First-principles data

slab model of the orthorhombic Pca21 ZrO2 (110) surface (free-standing, 8 cation layers), polar axis c, with 5 H2O taken up on each face per 37 Å² cell / r2SCAN+rVV10 (remark: not checked against measurements) / spacing between cation layers 1 and 2 (counted from the surface, mean of both faces): 1.630 Å / spacing between cation layers 2 and 3 (counted from the surface, mean of both faces): 2.031 Å / spacing between cation layers 3 and 4 (counted from the surface, mean of both faces): 1.623 Å / spacing between cation layers 4 and 5 (counted from the surface, mean of both faces): 2.037 Å